Calculated properties

compound & space group & case & functional & remark & result \\
\hline
monoclinic GaInO4Zn & P2/m, No. 10 & Tc at the Ga position, Ga and Zn ordered in rows, charge +2, spin 1, about Cs symmetry, nucleus: Tc with 5 O at 1.78 to 2.10 Å, part of the defect and with the most spin & DD-PBE0 on HSE06 geometries & - & Voronoi atomic spin population ρ 1.487 electrons \\
3C-SiC (F-43m) containing 1.8×10²¹ cm⁻³ of substitutional Al_C (3.7% of the C sublattice) & - & regularly spaced neutral dopants, constrained to the pristine r2SCAN cell, no SO coupling & r2SCAN & not checked against measurements & band velocity relative to the undoped band's (corrected for the array's band folding, valence band, at the level that one hole per dopant would reach) 0.73; retained unfolding weight (valence band, at the level for 1 hole per dopant) 66 %; share of the band on Al (valence band, at the level that one hole per dopant would reach) 1.3 %; share of the band on the replaced atom before doping (valence band, at the level that one hole per dopant would reach) 2.7 % \\
reactant complex of the gas-phase reaction Ru(C2H5)Cp(CO)2 + cyclo[OSiH2OSiH2OSiH2OSiH2] → Ru(OSiH2OSiH2OSiH2OSiH2CH2CH3)Cp(CO)2 & - & singlet; second reactant: a molecular model of a siloxane ring of four Si; surface modeled: silica & ωB97X-D3(BJ) & - & r(Si–C) for the bond made in the reaction 4.11 angstrom; Mayer bond order of the new Si–C bond made by the reaction 0.00 \\
subsurface interstitial Si under the Al/Ni-terminated NiAl(110) surface & - & 1.4 Si atoms/nm², most stable site 2.15 to 4.3 Å deep & rev-vdW-DF2 & this method missed its lab check on pure metals; metastable, as a structure with a displaced host atom lies over 1 eV lower & absorption energy (Si taken from solid Si, negative if exothermic) 4.17 eV; E$_{rel}$ with respect to Si_ads 3.88 eV \\
amorphous In-Ga oxide (In:Ga = 1:2) & - & Ga atom (bonded to 4 O; to 5 O without the defect; 2.26 Å from the defect) at an O vacancy (charge 0; the missing O was bonded to 4 Ga; nearest metals Ga at 1.8 Å, Ga at 2.1 Å, Ga at 2.3 Å, Ga at 2.3 Å and Ga at 3.2 Å) & r2SCAN & such values missed their lab check; a learned potential made the glass & ⁷¹Ga quadrupole coupling constant (C_Q) 17.9 MHz; EFG asymmetry parameter η 0.50 \\
one F atom replacing one O atom in amorphous In-Zn oxide (In:Zn atomic ratio 1:5) & - & E$_{F}$ − E$_{CBM}$ = 0, vs. ½F$_{2}$ and ½O$_{2}$ & DD-PBE0 & a learned potential made the glass; not checked against measurements; some of its traps are shallow in r2SCAN, and may ionise in a larger cell & site-to-site standard deviation of the formation energy in charge state -1 0.55 eV \\
adsorbed RuO$_{3}$ on Ru(0001) & - & - & detailed balance with unit sticking on r²SCAN+rVV10//rev-vdW-DF2 & the same calculation in rev-vdW-DF2 missed its lab check on binding energies & log10 of the rate constant for desorption in s⁻¹ at 200 °C -40.5; log10 of the rate constant for desorption in s⁻¹ at 300 °C -30.3; log10 of the rate constant for desorption in s⁻¹ at 400 °C -23.1 \\
isolated neutral Kr–Mo atom pair & - & lowest potential curve found, separated-atom asymptote set to zero & scalar-relativistic ωB97M-V & not checked against measurements & V(r = 1.3 Å) 58.28 eV; V(r = 1.4 Å) 39.39 eV; V(r = 1.5 Å) 26.72 eV; V(r = 1.6 Å) 18.19 eV; V(r = 1.8 Å) 8.477 eV; V(r = 2 Å) 4.073 eV \\
gas-phase reaction ZnMe(OiPr) → ZnMe(OH) + propene & - & - & r²SCAN-D4//PBE0-D3(BJ) & not checked against measurements & Δ‡H at 298 K (one step) 237.5 kJ/mol \\
pentamolybdenum trisilicide & I4/mcm, No. 140 & molybdenum antisite on the silicon site (Mo$_{\mathrm{Si}}$), silicon site, Wyckoff 4a & LAK + defect scattering theory & not checked against measurements & direction-averaged residual resistivity per atomic percent in the dilute limit 50.8 μΩ cm per at.% \\
gas-phase reaction e + AsI$_{2}$ → AsI + I⁺ + 2e & - & - & ωB97M-V//ωB97X-D3(BJ) & not checked against measurements & thermochemical threshold at 0 K 12.20 eV \\
H-covered (0001) surface of the 4H polytype of SiC, with bilayer steps & - & reaction SiH2(g) + H* → SiH3* (insertion in a surface bond) at a surface C atom at a step's edge, 2.62 nm² surface cell & RPBE//r²SCAN+rVV10 & not checked against measurements; a barrierless path may exist; a structure isn't fully relaxed & energy of the transition state above the separated reactants 0.90 eV \\
electron-induced fragmentation of a free In(OH) molecule into a singly charged indium cation, neutral OH and 2 outgoing electrons & - & - & r²SCAN-D4//ωB97X-D3(BJ) & not checked against measurements & thermochemical threshold at 0 K 9.88 eV \\
5-fold site on the GaF$_{3}$(01$\bar{1}$2) surface & - & reaction Ga(PMe3)* + 3 F* → Ga vacancy + GaF3(PMe3)(g) at a top Ga atom (originally bonded to 5 F), 2.01 nm² surface cell & r²SCAN+rVV10 & not checked against measurements & desorption energy of the etching product 5.57 eV \\
FeCl$_{2}$(10$\bar{1}$4) & - & reaction Fe(acac)2* → Fe vacancy + Fe(acac)2(g) at a top Fe atom (originally bonded to 5 Cl), 1.50 nm² surface cell & RPBE//r²SCAN+rVV10 & not checked against measurements; includes a rearrangement of the surface; its electronic state is in doubt; the vacancy's form may be peculiar to r2SCAN+rVV10 & desorption energy of the etching product -1.70 eV \\
SiHI$_{2}$(ads) → SiI$_{2}$(ads) + H(ads) on Ni-terminated δ-Ni$_{2}$Si(100) (axes b < a < c) & - & - & harmonic transition-state theory on r²SCAN+rVV10//rev-vdW-DF2 & the same calculation in rev-vdW-DF2 missed its lab check on barriers; a bond is so stretched that an adsorbate may be little more than its pieces & log10 of the reverse rate coefficient in s⁻¹ per surface site at 300 °C, for unit coverages of the reacting species 10.0 \\
gas-phase reaction ScCp2(NEtMe) → ScCp2 + NEtMe & - & - & PBE0-D3(BJ) & - & Sc-N bond length to the leaving ligand in the reactant 2.041 angstrom; total Wiberg-Mayer bond order to the leaving ligand 0.89; relaxed bond stiffness (inverse compliance) of the bond being cleaved 217 N/m; Σq_Bader over the atoms of the leaving ligand, reactant state -0.63 e; electronic bond dissociation energy without fragment relaxation 348 kJ/mol \\
ruthenium aluminide & Pm$\bar{3}$m, No. 221 & freestanding (100) thin film (t = 1.94 nm), 13 atomic layers, Al-terminated on both sides, T = 300 K, transport along [010] & r2SCAN & not checked against measurements & ballistic conductance per unit width at E − E$_{F}$ = -0.2 eV 29.7 G₀/nm; ballistic conductance per unit width at E − E$_{F}$ = -0.1 eV 27.1 G₀/nm; ballistic conductance per unit width at E − E$_{F}$ = +0.1 eV 22.9 G₀/nm; ballistic conductance per unit width at E − E$_{F}$ = +0.2 eV 19.8 G₀/nm \\
antipolar o-Hf$_{0.5}$Zr$_{0.5}$O$_{2}$ (Pbca) with 6.25% Y cation substitution compensated by 1.56% vacancies on the O sublattice & - & -3% biaxial strain relative to the polar phase's (111) plane, lowest-energy orientation for this phase, one Hf$_{15}$Zr$_{15}$Y$_{2}$O$_{63}$ SQS cell & r²SCAN+rVV10 & - & V/N$_{cation}$ 32.51 Å^3; σ$_{∥}$ (mean in-plane stress, tensile positive) -12.8 GPa \\
the aqueous oxidation of the Si-Si bond of Si(OSiH3)(SiH3)2-SiH3 (a cluster model of silicon under its native oxide) by H2O2 & - & 3 further explicit waters, etchant at 1 mol/L, multistep oxidation & LC-ωPBE-D3(BJ)/SMD//B3LYP-D4 & this method missed its lab check; the change with temperature is unreliable & log10 of the Eyring rate constant per bond (s⁻¹) at 80 °C and 1 M etchant -7.8 \\
Al/Co-terminated CoAl(110) with one Co atom 2.1 Å below the surface replaced by W & - & - & r²SCAN+rVV10 on rescaled rev-vdW-DF2 geometries & the same calculation in rev-vdW-DF2 missed its lab check on pure metals; the slab may have a lower magnetic state & E$_{sub}$ (W from W(s), Co to FM Co(s)) 2.09 eV; energy of segregation from the corresponding site 4.1 Å deep to this site (negative if favorable) -1.18 eV \\
added Al atom in a-Si$_{2}$N$_{2}$O & - & q = 0, cell-to-cell mean & PBEsol on r²SCAN geometries & not checked against measurements; a learned potential made the glass; a saddle is unconfirmed; a lower path may be missing; charge or spin leaves the guest in some cells; the guest binds to a flaw of the glass in some cells & barrier to diffuse 10 Å from its lowest-energy site 4.06 eV \\
amorphous HfO2 with 6.7 F per nm² & - & reaction Hf* + CO(g) → Hf(CO)* at a top Hf atom (originally bonded to 5 F and 1 O), 1.19 nm² cell & RPBE//r²SCAN+rVV10 & not checked against measurements; a state may be metastable; one patch of a glass that a learned potential made; the surface is metastable, as it has a lower form & ligand-uptake reaction energy 0.55 eV \\
hydroxylated β-Ga$_{2}$O$_{3}$(010) slab with initial terminal and bridging OH densities of 5.8 and 5.8 nm⁻², respectively, and Br in place of 2.9 OH per nm² & - & reaction OH(surface) + HBr(g) → Br(surface) + H2O(g), 1.37 nm² surface cell & HSE06//r²SCAN+rVV10 & not checked against measurements & cumulative average reaction energy up to this coverage, starting from zero -0.65 eV; average ΔE of reaction over the coverage range from 0.7 per nm² to the present coverage -0.65 eV \\